Calculated properties

WRe3B8 in Cm, neutral boron vacancy defect (Vac(B)) (site 4 of 4), relative to the pure elements, supercell of 24 atoms
functional: PBEsol
E_form: 3.29 eV

Al3InSb3As in R3m
functional: PBEsol
orientationally averaged effective hole mass (harmonic average): 0.148 m_0
isotropic shear modulus μ (Hill approximation): 27.94 GPa
Hill-averaged Young's modulus: 71.57 GPa
highest zone-center phonon frequency of the computed cell: 329.9 1/cm
mixing enthalpy with respect to P-43m In4Sb3As and P-43m Al4Sb3As: 6.070 meV per atom
Vickers hardness predicted by an empirical model: 4.220 GPa

beta-Sn3N4 in P63/m
functional: HSEsol
theoretical widest gap in the density of states around EF: 1.034 eV
theoretical energy separation between the highest filled and lowest empty states: 1.034 eV
measured: Sn3N4 (γ, spinel, Fd-3m): band gap 1.55 eV

ε-FeSi-type NiSi (001), 4.5 Å thick
functional: PBEsol
⟨dNN⟩: 2.275 Å
film thickness measured between the outermost atomic centers: 2.833 Å
shortest interatomic distance: 2.257 Å

PbCdSeTe (11-20) in R3m, 8.7 Å thick
functional: LAK
remark: doubtful: it includes the strain energy of another functional's geometry
specific surface energy: 0.13 J m-2

Hf4TiS10 in P-1, neutral H interstitial, 30-atom cell
functional: PBE+D3(BJ)
theoretical widest gap in the density of states around EF: 0.533 eV
theoretical energy separation between the highest filled and lowest empty states: 0.000 eV

ordered Sn0.5Si0.5C in P3m1, neutral tin-on-silicon antisite defect (Sn(Si)) (site 1 of 2), 32 atoms/cell
functional: PBEsol
average outward movement of the atoms coordinating the defect site: 0.174 Å
greatest distance moved by any host atom: 0.181 Å

ordered Ge0.5Si0.5O2 in P21, neutral fluorine interstitial (F(i)), relative to the pure elements, supercell of 24 atoms
functional: PBEsol
E_form: 0.32 eV

ZnSnO3 in C2/m
functional: rigid-ion Morse (force field)
K0: 150 GPa

RuCoGeSi in P21
functional: MACE-MPA-0 (machine-learned potential)
ΔEf: -0.41 eV/atom

Janus SnSSe in P3m1, sheet, 3-layer-thick film
functional: MACE-MPA-0+D3(BJ) (machine-learned potential)
energy of cleavage: 0.38 J m-2

CoPt2Ni (110) in Pmmm, 8.6 Å thick
functional: PBEsol
WF: 5.40 eV

CaCl2 in Fm-3m, (110) surface, 11.7 Å film
functional: PBEsol
ionisation energy: 6.18 eV

Ga2Al3P4As in Cm
functional: revPBE
remark: doubtful
electron effective mass: 0.34 m_0

CuPt-ordered In0.5Al0.5P (11-20) in R3m, 6.0 Å thick
functional: PBE0@PBE
electron affinity (EA): 4.36 eV

MoFe2B4 in Immm, niobium at the molybdenum position (Nb(Mo)), 1 of 5 replaced
functional: PBEsol
D(E) averaged from about 0.4 eV below to about 0.4 eV above EF: 0.549 states/eV per atom
spin polarisation near the Fermi level: -49.36 %
total spin moment ms of the cell: 7.332 μB
highest spin moment of any atom: 0.742 μB